1. CH2N adsorbed on Si-terminated TiSi(210) (axes b < c < a): rev-vdW-DF2 d(C_ads–Ti_surf), shortest 2.22 angstrom, d(N_ads–Si_surf), shortest 1.80 angstrom, d(N_ads–Ti_surf), shortest 2.05 angstrom, longest C-H bond length in the adsorbate 1.10 angstrom, C–N bond length in the adsorbate 1.39 angstrom
2. CF2 on TiN(111) with surface NH groups at full coverage in the next nitrogen lattice positions, associative (non-dissociative) adsorption at 1.08 nm⁻²: r2SCAN+rVV10 (remark: an idealized termination; at best metastable, as a reacted form is lower in r2SCAN+rVV10) length of the shortest adsorbate-to-surface C-Ti bond 2.11 angstrom, length of the shortest adsorbate-to-surface C-N bond 1.38 angstrom, largest change in C-F bond length on adsorption 0.095 angstrom
3. Al(NMe2)3 adsorbed on bare C54-TiSi2(001), associative (non-dissociative) adsorption at 0.64 nm⁻²: r2SCAN+rVV10 (remark: the thin slab distorts; the surface is metastable, as it has a lower form) length of the shortest adsorbate-to-surface C-Ti bond 2.69 angstrom, length of the shortest adsorbate-to-surface Al-Si bond 2.41 angstrom, length of the shortest adsorbate-to-surface N-Ti bond 2.26 angstrom, length of the shortest adsorbate-to-surface H-Ti bond 2.19 angstrom, largest change in Al-N bond length on adsorption 0.175 angstrom, largest change in C-N bond length on adsorption 0.035 angstrom
4. Zn(C2H5)2/Ti(0001) (clean surface), associative (non-dissociative) adsorption at 0.84 nm⁻²: rev-vdW-DF2 (remark: the program warned about an electronic state; at best metastable, as a reacted form is lower in r2SCAN+rVV10) length of the shortest adsorbate-to-surface C-Ti bond 2.08 angstrom